DFT results

Crystal; Symmetry; Functional; Result
Rb2BaV3F12; C2/m; r²SCAN+U; "spontaneous magnetization 0.28 T; spin polarization P at the Fermi energy 100 %"
ZnIn8; I4/mmm; r2SCAN; V/N 25.6 A^3/atom
Mo3MnB4 (molybdenum manganese boride); Pmm2; r2SCAN; "d_NN(B–B) 1.83 angstrom; minimum manganese–boron bond distance d_min 2.22 angstrom; minimum molybdenum–boron bond distance d_min 2.29 angstrom"
Ba3Rh7B2 (barium rhodium boride); R-3m; r2SCAN; formation energy from the elements -0.35 eV/atom